Simulation summary

ωB97M-V//ωB97X-D3(BJ) run on the gas-phase dissociative ionization e⁻ + NiOBr → NiBr⁺ + O + 2 e⁻ (remark: not checked against measurements; unsure, as CCSD(T) disagrees; a ground state's spin is unsure) finished: thermochemical threshold Eth(0 K) = 12.14 eV
r2SCAN+rVV10 run on OH/H-terminated Si(100)-(2×1) (one of each per dimer, all OH on the same side of the dimer row), surface Si atom (bonded to O and 2 Si, and to O of the adsorbate; 1.4 Å below the adsorbate-free surface's top heavy atom) beside reacted acetylacetone (enol) (inserted into a surface Si-Si bond), surface coverage 0.85 nm⁻² (remark: other products may be lower) finished: Si-O bond distance = 1.65 angstrom, d_min(Si–Si) = 2.35 angstrom, longest Si–Si bond length = 2.36 angstrom, r(Si_surf–O_ads) = 1.65 angstrom
ωB97M-V/C-PCM//B3LYP-D4 run on aqueous oxidation of the Ge-Si bond of GeH-Si at a corner of a ten-atom cage cut from silicon and capped with H, as on a (111) face, with Si elsewhere (a cluster model of SiGe) by peracetic acid, multistep oxidation in 1 M etchant with 3 extra explicit solvent waters (remark: this method missed its lab check) finished: relative Gibbs energy of the pre-reactive complex (25 °C, separated reactants as zero) = 35.4 kJ mol⁻¹, relative Gibbs free energy of TS1 (Si-O bond forming and 2 H transfers, 25 °C, separated reactants set to zero) = 107.9 kJ mol⁻¹, G(intermediate) − G(separated reactants) with the bond still intact at 25 °C = 107.6 kJ mol⁻¹, Gibbs energy of the second transition state relative to the separated reactants (Ge-O forms, Ge-Si breaks, O-O breaks and 2 H transfers, 25 °C) = 129.5 kJ/mol, ΔG(separated reactants → product complex) at 25 °C = -369.2 kJ mol⁻¹
r2SCAN-D4//PBE0-D3(BJ) run on the gas-phase reaction MoO2Br2 + H2 → MoO2HBr + HBr (remark: not checked against measurements) finished: heat of reaction at 298 K (ΔH, negative if exothermic) = 141.3 kJ mol⁻¹
optB88-vdW//r2SCAN+rVV10 run on unpassivated, adsorbate-free p(2x2) Si0.5Ge0.5(100) with buckled surface dimers, reaction SiH3Cl → SiH3* + Cl*, 1.22 nm² supercell (remark: not checked against measurements; one random arrangement of the alloy) finished: final-state energy with products adsorbed, relative to reactants at infinite separation = -1.48 eV
r2SCAN run on YZn3 [Pnma], r2SCAN structure, axes b < a < c finished: ballistic conductance per unit area across the (111) plane = 0.465 ×10¹⁵ S/m²
ωB97M-V/SMD//B3LYP-D4 run on Si–Si bond cleavage by water in the Si cluster model Si(OH)3-SiH3 in the aqueous phase, 6 additional explicit water molecules, pure water, associative mechanism (remark: this method missed its lab check; in ωB97M-V/SMD it lies below a neighboring minimum, so is no barrier from that side) finished: Gibbs energy of activation for TS1 measured from the separated reactants (Si-O formation and H transfer, 25 °C) = 73.7 kJ mol⁻¹
PBEsol on r2SCAN+rVV10 geometries run on anatase-phase TiO2 in which silicon replaces 1 of the titanium atoms in 8 formula units, (101) film at +2% biaxial strain, space group Cm, the ideal anatase cell's axes (remark: not checked against measurements) finished: mean Z*aa(Ti) = 6.36 e, mean Born charge of titanium in the b direction = 6.06 e, mean Born effective charge Z*cc of Ti = 5.54 e, mean Z*aa(Si) = 4.89 e, mean Born charge of silicon in the b direction = 4.86 e, mean Born effective charge Z*cc of Si = 4.43 e